Relaxed structures from a DFT study of Ni at the Σ3 (110) twist grain boundary in bcc Mo

They can include metastable forms and reference structures, such as a clean host or a free molecule. Learned potentials proposed many of the starting structures, and made any amorphous part.

A bicrystal and its third vector (Mo155Ni), relaxed in r2SCAN:
156
Lattice="7.7178 5.4573 -0.012 -7.7178 5.4573 0.0038 -1.3236 -1.0518 29.0711" pbc="T T T"
Mo -3.862 4.102 0.027
Mo 3.855 4.102 0.014
Mo -3.864 6.83 0.018
Mo 3.855 6.832 0.013
Mo -1.281 2.283 0.091
Mo 1.272 3.161 0.083
Mo -1.283 5.013 0.09
Mo 6.436 5.013 0.078
Mo -6.446 5.891 0.089
Mo 1.272 5.891 0.084
Mo -1.283 7.739 0.084
Mo 1.272 8.619 0.082
Mo -0.008 1.359 2.288
Mo 2.567 2.272 2.279
Mo -2.582 3.178 2.288
Mo -0.007 4.086 2.291
Mo -5.153 5 2.289
Mo 2.567 5 2.276
Mo -2.581 5.906 2.283
Mo 5.137 5.906 2.278
Mo -0.007 6.816 2.288
Mo 2.567 7.729 2.278
Mo -2.58 8.635 2.28
Mo -0.007 9.544 2.291
Mo -1.299 2.272 4.518
Mo 1.276 3.177 4.502
Mo -3.87 4.087 4.512
Mo 3.848 4.088 4.501
Mo -1.301 5.001 4.515
Mo 6.418 5.001 4.504
Mo -6.441 5.904 4.509
Mo 1.276 5.905 4.504
Mo -3.87 6.817 4.502
Mo 3.847 6.816 4.499
Mo -1.3 7.729 4.51
Mo 1.275 8.634 4.504
Mo -0.016 1.36 6.733
Mo 2.561 2.268 6.735
Mo -2.592 3.179 6.744
Mo -0.015 4.086 6.735
Mo -5.159 5 6.746
Mo 2.56 4.998 6.733
Mo -2.591 5.905 6.738
Mo 5.128 5.906 6.735
Mo -0.016 6.816 6.733
Mo 2.561 7.728 6.734
Mo -2.591 8.634 6.736
Mo -0.015 9.546 6.734
Mo -1.306 2.269 8.974
Mo 1.267 3.175 8.958
Mo -3.877 4.089 8.983
Mo 3.838 4.086 8.966
Mo -1.31 4.999 8.972
Mo 6.412 5.002 8.962
Mo -6.446 5.904 8.97
Mo 1.268 5.904 8.959
Mo -3.881 6.814 8.972
Mo 3.841 6.819 8.963
Mo -1.307 7.73 8.97
Mo 1.27 8.634 8.96
Mo -0.019 1.367 11.18
Mo 2.551 2.259 11.202
Mo -2.6 3.178 11.202
Mo -0.028 4.089 11.172
Mo -5.177 4.999 11.216
Mo 2.55 4.997 11.176
Mo -2.603 5.903 11.205
Mo 5.127 5.905 11.184
Mo -0.029 6.817 11.168
Mo 2.553 7.728 11.184
Mo -2.597 8.629 11.187
Mo -0.012 9.557 11.185
Mo -1.294 2.28 13.399
Mo 1.252 3.169 13.372
Mo 3.837 4.071 13.434
Mo -1.302 5.017 13.382
Mo 6.433 5.015 13.364
Mo 1.247 5.893 13.371
Mo 3.835 6.791 13.435
Mo -1.31 7.754 13.382
Mo 1.244 8.602 13.37
Mo -3.897 4.072 13.493
Mo -6.423 5.886 13.479
Mo -3.896 6.805 13.461
Mo -0.026 1.298 15.637
Mo -2.633 2.188 15.743
Mo 2.538 3.042 15.712
Mo -5.183 3.079 15.733
Mo -0.02 4.004 15.67
Mo -2.615 4.9 15.721
Mo 5.101 4.906 15.715
Mo 2.541 5.796 15.717
Mo -0.033 6.74 15.66
Mo -2.649 7.605 15.733
Mo -0.007 9.488 15.676
Ni -5.112 5.781 15.808
Mo -1.326 0.35 17.928
Mo 1.267 2.141 17.878
Mo -1.326 3.079 17.921
Mo -3.923 4.032 17.9
Mo 3.815 3.989 17.918
Mo -6.486 4.907 17.909
Mo 1.244 4.904 17.907
Mo -1.328 5.807 17.919
Mo -3.887 6.736 17.947
Mo 3.817 6.721 17.918
Mo 1.246 7.636 17.911
Mo -1.325 8.538 17.914
Mo -0.051 1.264 20.129
Mo -2.623 2.186 20.135
Mo -5.192 3.083 20.139
Mo 2.523 3.083 20.134
Mo -0.042 3.981 20.116
Mo -2.613 4.902 20.14
Mo 5.103 4.905 20.132
Mo -5.195 5.808 20.134
Mo 2.524 5.808 20.133
Mo -0.048 6.721 20.127
Mo -2.613 7.634 20.144
Mo -0.054 9.445 20.137
Mo -1.337 0.355 22.379
Mo -3.908 1.265 22.375
Mo 1.231 2.17 22.363
Mo -1.335 3.081 22.383
Mo -3.91 3.993 22.376
Mo 3.808 3.994 22.364
Mo -6.485 4.899 22.366
Mo 1.231 4.899 22.363
Mo -1.337 5.809 22.369
Mo -3.911 6.723 22.366
Mo 1.231 7.626 22.365
Mo -1.336 8.54 22.374
Mo -0.058 1.263 24.589
Mo -2.628 2.169 24.6
Mo -5.201 3.083 24.588
Mo 2.514 3.081 24.577
Mo -7.776 3.993 24.6
Mo -0.059 3.994 24.587
Mo -2.627 4.899 24.592
Mo 5.089 4.899 24.59
Mo -5.204 5.811 24.581
Mo 2.515 5.811 24.577
Mo -0.056 6.721 24.589
Mo -2.627 7.627 24.592
Mo -3.93 1.279 26.795
Mo 1.231 2.163 26.789
Mo -3.93 4.004 26.795
Mo 3.788 4.004 26.783
Mo -6.486 4.89 26.793
Mo 1.232 4.89 26.789
Mo -3.929 6.735 26.787
Mo 1.231 7.619 26.788
Mo -1.35 0.335 26.864
Mo -1.35 3.065 26.863
Mo -1.351 5.794 26.856
Mo -1.35 8.521 26.855

A bicrystal and its third vector (Mo77Ni), relaxed in r2SCAN:
78
Lattice="7.7178 0 -0.0018 0 5.4573 -0.0035 -1.3009 -1.0484 29.02" pbc="T T T"
Mo 3.858 1.391 0.008
Mo 3.859 4.119 0.01
Mo 1.275 0.468 0.08
Mo 6.44 2.316 0.079
Mo 1.274 3.195 0.075
Mo 6.44 5.048 0.076
Mo 5.142 0.478 2.273
Mo -0.002 1.391 2.281
Mo 2.572 2.3 2.273
Mo 5.142 3.207 2.269
Mo -0.001 4.117 2.287
Mo 2.571 5.029 2.269
Mo 1.286 0.477 4.501
Mo 3.855 1.39 4.49
Mo 6.428 2.302 4.502
Mo 1.284 3.206 4.497
Mo 3.856 4.116 4.494
Mo 6.425 5.032 4.497
Mo 5.138 0.477 6.73
Mo -0.006 1.39 6.726
Mo 2.573 2.299 6.73
Mo 5.136 3.208 6.726
Mo -0.003 4.117 6.731
Mo 2.569 5.029 6.727
Mo 1.284 0.475 8.958
Mo 3.853 1.387 8.959
Mo 6.425 2.299 8.961
Mo 1.281 3.204 8.95
Mo 3.853 4.116 8.967
Mo 6.423 5.03 8.953
Mo 5.135 0.472 11.196
Mo -0.008 1.392 11.165
Mo 2.57 2.288 11.191
Mo 5.135 3.203 11.179
Mo -0.001 4.128 11.174
Mo 2.557 5.023 11.186
Mo 1.261 3.17 13.343
Mo 6.454 -0.416 13.355
Mo 3.842 1.363 13.436
Mo 6.437 2.318 13.377
Mo 1.312 0.449 13.454
Mo 3.839 4.101 13.467
Mo 0.004 1.286 15.611
Mo 5.084 2.133 15.7
Mo 2.554 3.019 15.654
Mo 0.049 4.022 15.65
Mo 5.135 4.877 15.678
Ni 2.639 0.275 15.756
Mo 1.304 2.124 17.831
Mo 3.825 4.005 17.838
Mo 1.27 -0.574 17.853
Mo 6.425 0.327 17.876
Mo 3.861 1.256 17.891
Mo 6.427 3.058 17.86
Mo 5.141 -0.579 20.081
Mo 2.559 0.326 20.079
Mo -0.015 1.241 20.076
Mo 5.133 2.162 20.08
Mo 2.559 3.061 20.079
Mo -0.011 3.953 20.077
Mo 1.27 -0.582 22.309
Mo 6.418 0.328 22.312
Mo 3.847 1.24 22.308
Mo 1.27 2.144 22.314
Mo 6.421 3.057 22.319
Mo 3.845 3.969 22.311
Mo 5.13 -0.582 24.538
Mo 2.556 0.326 24.524
Mo -0.016 1.238 24.538
Mo 5.131 2.145 24.536
Mo 2.557 3.056 24.522
Mo -0.019 3.968 24.534
Mo 1.277 -0.598 26.733
Mo 3.831 1.25 26.731
Mo 1.276 2.135 26.731
Mo 3.831 3.974 26.731
Mo 6.411 0.322 26.801
Mo 6.412 3.052 26.798
